{"compound": "amorphous InGaZnO4 (cooled at 3 K/ps)", "system": "Zn atom (bonded to 4 O at 1.90 to 2.27 Å), defect-free, quenched sample 7", "method": "r2SCAN with semicore states", "remark": "such values missed their lab check; a learned potential made the glass", "quadrupole coupling C_Q of ⁶⁷Zn [MHz]": 45.0}